Simulation summary

| Crystal | Symmetry | Case | Method | Remark | Result |
|---|---|---|---|---|---|
| Cu2GeO3 | Cc | copper self-interstitial (Cu_i) | r2SCAN, against HSE06's band edges | - | defect's donor level, below the conduction-band bottom 0.09 eV; defect's acceptor level, above the valence-band top 1.47 eV; defect's deepest level, from the nearer band edge 0.09 eV |
| CdInPS | R3m | indium-site chromium (Cr_In) | r2SCAN+rVV10, against HSE06's band edges | - | defect's donor level, below the conduction-band bottom 0.87 eV; defect's acceptor level, above the valence-band top 1.30 eV; defect's deepest level, from the nearer band edge 0.71 eV; peak of the defect's emission 0.59 eV; defect's classical barrier to capture 0.31 eV |
| S12A7 | I-4 | aluminum-site manganese (Mn_Al) | r2SCAN, against HSE06's band edges | - | defect's donor level, below the conduction-band bottom 1.94 eV; defect's acceptor level, above the valence-band top 2.50 eV; defect's deepest level, from the nearer band edge 0.89 eV |
| Ag2HgSnTeS3 | Cm | copper interstitial defect (Cu_i) | a hydrogen-like model (on r2SCAN+rVV10's band mass) | a hydrogen-like estimate | defect's donor level, below the conduction-band bottom 0.01 eV; defect's deepest level, from the nearer band edge 0.01 eV |
| BeZnGe2As4 | I-42m | gallium interstitial defect (Ga_i) | a hydrogen-like model (on r2SCAN's band mass) | a hydrogen-like estimate | defect's donor level, below the conduction-band bottom 0.01 eV; defect's deepest level, from the nearer band edge 0.01 eV |
| TiSnO4 | Cmmm | titanium-site platinum (Pt_Ti) | r2SCAN, against HSE06's band edges | - | defect's donor level, below the conduction-band bottom 2.32 eV; defect's deepest level, from the nearer band edge 1.08 eV |
| Al4SiC4 | P63mc | interstitial Cu | r2SCAN, against HSE06's band edges | - | defect's donor level, below the conduction-band bottom 0.27 eV; defect's deepest level, from the nearer band edge 0.27 eV |
| HgCdSe2 | P-4m2 | gold interstitial defect (Au_i) | a hydrogen-like model (on r2SCAN+rVV10's band mass) | a hydrogen-like estimate | defect's donor level, below the conduction-band bottom 0.00 eV; defect's deepest level, from the nearer band edge 0.00 eV |
| cubic boron monophosphide | - | boron-site iron (Fe_B) | r2SCAN, against HSE06's band edges | - | defect's donor level, below the conduction-band bottom 1.23 eV; defect's acceptor level, above the valence-band top 1.67 eV; defect's deepest level, from the nearer band edge 0.73 eV |
| spinel Lu2CdS4 | - | vacancy on the sulfur sublattice (V_S) | r2SCAN+rVV10, against HSE06's band edges | - | defect's donor level, below the conduction-band bottom 0.62 eV; defect's deepest level, from the nearer band edge 0.62 eV |
| B4C | Cm | Pd on B's site | r2SCAN, against HSE06's band edges | - | defect's donor level, below the conduction-band bottom 2.76 eV; defect's acceptor level, above the valence-band top 1.94 eV; defect's deepest level, from the nearer band edge 1.86 eV |
| Ag3SbS4 | Pmn2_1 | oxygen interstitial defect (O_i) | r2SCAN, against HSE06's band edges | - | defect's donor level, below the conduction-band bottom 0.82 eV; defect's deepest level, from the nearer band edge 0.37 eV |
| Gd2S3-type yttrium sesquioxide | - | beryllium interstitial defect (Be_i) | a hydrogen-like model (on r2SCAN's band mass) | a hydrogen-like estimate | defect's donor level, below the conduction-band bottom 0.02 eV; defect's deepest level, from the nearer band edge 0.06 eV |
| β-gallium monosulfide | - | manganese interstitial defect (Mn_i) | r2SCAN+rVV10, against HSE06's band edges | - | defect's donor level, below the conduction-band bottom 0.25 eV; defect's acceptor level, above the valence-band top 2.15 eV; defect's deepest level, from the nearer band edge 0.46 eV |
| Cd2Sn2Sb3As | C2 | interstitial Tl | a hydrogen-like model (on r2SCAN+rVV10's band mass) | a hydrogen-like estimate | defect's donor level, below the conduction-band bottom 0.00 eV; defect's deepest level, from the nearer band edge 0.00 eV |
| 4H-SiC | P63mc | Mo on Si's site | r2SCAN, against HSE06's band edges | - | defect's donor level, below the conduction-band bottom 1.77 eV; defect's deepest level, from the nearer band edge 1.37 eV |
| hawleyite (cadmium monosulfide) | - | carbon interstitial defect (C_i) | r2SCAN, against HSE06's band edges | - | defect's donor level, below the conduction-band bottom 0.39 eV; defect's deepest level, from the nearer band edge 0.75 eV |
| Zn2Sn2SbP3 | C2 | carbon interstitial defect (C_i) | r2SCAN+rVV10, against HSE06's band edges | - | defect's donor level, below the conduction-band bottom 0.57 eV; defect's acceptor level, above the valence-band top 0.68 eV; defect's deepest level, from the nearer band edge 0.48 eV |
| CaMgTi2O6 | R3 | sodium interstitial defect (Na_i) | r2SCAN, against HSE06's band edges | - | defect's donor level, below the conduction-band bottom 1.00 eV; defect's acceptor level, above the valence-band top 4.79 eV; defect's deepest level, from the nearer band edge 1.00 eV |
| Ta3O6N | Cm | tantalum-site molybdenum (Mo_Ta) | r2SCAN, against HSE06's band edges | - | defect's donor level, below the conduction-band bottom 1.14 eV; defect's acceptor level, above the valence-band top 2.65 eV; defect's deepest level, from the nearer band edge 1.14 eV |
| CdSnSb2 | I-42d | silver interstitial defect (Ag_i) | a hydrogen-like model (on r2SCAN+rVV10's band mass) | a hydrogen-like estimate | defect's donor level, below the conduction-band bottom 0.00 eV; defect's deepest level, from the nearer band edge 0.00 eV |
| Mg2TeSe | R3m | lithium interstitial defect (Li_i) | a hydrogen-like model (on r2SCAN+rVV10's band mass) | a hydrogen-like estimate | defect's donor level, below the conduction-band bottom 0.06 eV; defect's deepest level, from the nearer band edge 0.06 eV |
| La3Al5O12 garnet | - | tellurium interstitial defect (Te_i) | r2SCAN, against HSE06's band edges | - | defect's donor level, below the conduction-band bottom 2.17 eV; defect's acceptor level, above the valence-band top 4.39 eV; defect's deepest level, from the nearer band edge 2.17 eV |
| Ag2HgGeTe2Se2 | C2 | zinc interstitial defect (Zn_i) | a hydrogen-like model (on r2SCAN+rVV10's band mass) | a hydrogen-like estimate | defect's donor level, below the conduction-band bottom 0.01 eV; defect's deepest level, from the nearer band edge 0.03 eV |
| SnTa2O6 | C2/c | interstitial Ta | r2SCAN, against HSE06's band edges | - | defect's donor level, below the conduction-band bottom 0.63 eV; defect's acceptor level, above the valence-band top 2.59 eV; defect's deepest level, from the nearer band edge 1.20 eV |
| lutetium orthotantalate | P2/c | tantalum self-interstitial (Ta_i) | r2SCAN, against HSE06's band edges | - | defect's donor level, below the conduction-band bottom 1.36 eV; defect's acceptor level, above the valence-band top 4.69 eV; defect's deepest level, from the nearer band edge 2.74 eV |
| wolframite-type gallium orthotantalate | P2/c | lithium interstitial defect (Li_i) | r2SCAN, against HSE06's band edges | - | defect's donor level, below the conduction-band bottom 0.48 eV; defect's deepest level, from the nearer band edge 0.48 eV |
| cesium lanthanum double tungstate | P4/nnc | tungsten-site niobium (Nb_W) | r2SCAN, against HSE06's band edges | - | defect's donor level, below the conduction-band bottom 4.46 eV; defect's deepest level, from the nearer band edge 1.59 eV; defect's acceptor level, above the valence-band top 1.59 eV; defect's classical barrier to capture 3.91 eV; peak energy of the acceptor's emission 3.78 eV |
| monoclinic Cu2GeS3 | Cc | interstitial Br | r2SCAN, against HSE06's band edges | - | defect's donor level, below the conduction-band bottom 0.70 eV; defect's acceptor level, above the valence-band top 0.50 eV; defect's deepest level, from the nearer band edge 0.50 eV |
| yttrium molybdate | Pba2 | yttrium-site platinum (Pt_Y) | r2SCAN, against HSE06's band edges | - | defect's donor level, below the conduction-band bottom 3.00 eV; defect's acceptor level, above the valence-band top 2.07 eV; defect's deepest level, from the nearer band edge 2.07 eV |
| Ag2BeSiS4 | I-4 | interstitial H | r2SCAN, against HSE06's band edges | - | defect's donor level, below the conduction-band bottom 1.53 eV; defect's deepest level, from the nearer band edge 1.53 eV; defect's acceptor level, above the valence-band top 1.85 eV; formation energy of interstitial H⁺ at the valence-band top 0.30 eV |
| AuO | C2/m | interstitial F | r2SCAN+rVV10, against HSE06's band edges | relaxed again to an a axis 7% shorter than its try's | defect's donor level, below the conduction-band bottom 0.19 eV; defect's acceptor level, above the valence-band top 0.67 eV; defect's deepest level, from the nearer band edge 0.19 eV |